First-principles data

We ran DFT-PBEsol on a neutral Sc vacancy in Sc2CoGa (space group P4/mmm) (32-atom cell, from the pure elements) and found that its formation enthalpy is 2.49 eV.
We ran DFT (r2SCAN) on a neutral S-on-Cu antisite in Sr2Cu2SSeF2 (space group P4mm) (32-atom cell, from the pure elements) and found that its formation enthalpy is 1.71 eV.
When a neutral boron interstitial defect in BaRuRhP$_{2}$ (space group I$\bar{4}$m2, No. 119) (25 atoms per supercell, pure elements as reference) is calculated with DFT (LDA) (remark: doubtful: it includes the strain energy of another functional's geometry), the formation enthalpy is 0.93 eV.
When a neutral missing gallium atom (site 1 of 2) in InGa$_{2}$Al$_{3}$Sb$_{6}$ (space group Pm, No. 6) (48 atoms per supercell, pure elements as reference) is calculated with MACE-MPA-0+D3(BJ) (machine-learned potential), the formation enthalpy is 1.45 eV.
When a neutral P vacancy (site 1 of 6) in Ga2B5P6Sb (space group R3m) (42-atom cell, from the pure elements) is calculated with DFT (LDA) (remark: doubtful: it includes the strain energy of another functional's geometry), the formation enthalpy is 2.80 eV.
When a neutral He interstitial in VWIr2 (space group P4/mmm) (32-atom cell, from the pure elements) is calculated with r2SCAN+D3(BJ)+SOC (remark: doubtful: it includes the strain energy of another functional's geometry), the formation enthalpy is 4.92 eV.
We ran DFT (r2SCAN) on a neutral Mo vacancy in TaW6Mo (space group Cmmm) (32-atom cell, from the pure elements) and found that its formation enthalpy is 4.46 eV.
We ran optPBE-vdW on a neutral missing selenium atom in TaPtSe$_{2}$Te$_{2}$ (space group P$\bar{3}$m1, No. 164) (24 atoms per supercell, pure elements as reference) (remark: doubtful: it includes the strain energy of another functional's geometry) and found that its formation enthalpy is 1.59 eV.
When a neutral missing indium atom in Cu$_{7}$In (space group Fm$\bar{3}$m, No. 225) (32-atom cell, In-rich growth conditions) is calculated with DFT-PBEsol (remark: doubtful), the formation enthalpy is 1.11 eV.
We ran r2SCAN+D3(BJ) on a neutral missing ruthenium atom (next to 4 Al, 3 Ta and 1 Ti) in Ti$_{2}$TaRu$_{6}$Al$_{3}$ (space group P$\bar{3}$m1, No. 164) (36 atoms per supercell, pure elements as reference) and found that its formation enthalpy is 2.84 eV.
When a neutral missing rubidium atom in Rb$_{2}$CdCl$_{2}$Br$_{2}$ (space group I4/mmm, No. 139) (35 atoms per supercell, pure elements as reference) is calculated with MACE-MPA-0 (machine-learned potential), the formation enthalpy is 3.77 eV.
When a neutral missing carbon atom in TaNbCN (space group P6$_{3}$mc, No. 186) (32 atoms per supercell, pure elements as reference) is calculated with TM (remark: doubtful: it includes the strain energy of another functional's geometry), the formation enthalpy is 1.55 eV.
We ran DFT-PBEsol on a neutral Te-on-As antisite in La2AsTe (space group P4/mmm) (32-atom cell, from the pure elements) (remark: doubtful) and found that its formation enthalpy is -0.30 eV.
When a neutral missing germanium atom in Ni$_{5}$GeSi (space group P4/mmm, No. 123) (28 atoms per supercell, pure elements as reference) is calculated with DFT (LDA) (remark: doubtful: it includes the strain energy of another functional's geometry), the formation enthalpy is 4.24 eV.
We ran DFT (r2SCAN) on a neutral Ir-on-Si antisite in Ir3NiSi2 (space group P-4m2) (24-atom cell, from the pure elements) and found that its formation enthalpy is 3.61 eV.
We ran BEEF-vdW on a neutral Co vacancy in W3CoB3 (space group Cmcm) (42-atom cell, from the pure elements) (remark: doubtful: it includes the strain energy of another functional's geometry) and found that its formation enthalpy is 1.52 eV.
When a neutral P vacancy (site 4 of 4) in Ga5Al2P4Sb3 (space group Cm) (42-atom cell, from the pure elements) is calculated with DFT-PBEsol (remark: doubtful), the formation enthalpy is 2.44 eV.
We ran DFT (LDA) on a neutral missing sodium atom in K$_{2}$NaInBr$_{4}$ (space group P2/m, No. 10) (32 atoms per supercell, pure elements as reference) (remark: doubtful: it includes the strain energy of another functional's geometry) and found that its formation enthalpy is 3.25 eV.
We ran PET-OMAD-S (machine-learned potential) on a neutral missing strontium atom in SrHfZr$_{2}$N$_{4}$ (space group R3m, No. 160) (32 atoms per supercell, pure elements as reference) and found that its formation enthalpy is 1.64 eV.
When a neutral missing manganese atom (10-fold site) in BaSr$_{2}$Mn$_{2}$Si$_{4}$O$_{14}$ (space group C2, No. 5) (46 atoms per supercell, pure elements as reference) is calculated with DFT (r2SCAN), the formation enthalpy is 6.46 eV.
We ran hybrid DFT (HSE06) on a neutral missing fluorine atom (site 3 of 3) in CuZnF$_{5}$ (space group C2/c, No. 15) (28 atoms per supercell, pure elements as reference) (remark: not the ground state; doubtful: it includes the strain energy of another functional's geometry) and found that its formation enthalpy is 1.31 eV.
When a neutral Zn vacancy in RuCu3Zn4 (space group P4/mmm) (32-atom cell, from the pure elements) is calculated with MACE-MPA-0 (machine-learned potential), the formation enthalpy is 1.51 eV.
When a neutral missing aluminum atom (next to 5 Al, 8 Fe and 1 Ta) in TaFe$_{4}$Al$_{3}$ (space group P4/mmm, No. 123) (32 atoms per supercell, pure elements as reference) is calculated with r2SCAN+rVV10 (remark: doubtful: it includes the strain energy of another functional's geometry), the formation enthalpy is 3.04 eV.
We ran DFT (r2SCAN) on a neutral missing oxygen atom (next to 2 Fe and 1 Zr) in Fe$_{2}$ZrO$_{5}$ (space group Cmcm, No. 63) (48 atoms per supercell, pure elements as reference) and found that its formation enthalpy is 4.40 eV.